DFT results

1. orthorhombic ordered Hf$_{0.5}$Zr$_{0.5}$O$_{2}$ in Pmmn: GGA-PBEsol isotropic shear modulus μ (Hill approximation) 70.50 GPa, Hill-averaged Young's modulus 188.8 GPa, Hill-averaged Poisson ratio 0.339, polycrystalline P-wave velocity 5.877 km s⁻¹, transverse wave speed c$_{T}$ in a polycrystalline solid 2.900 km s⁻¹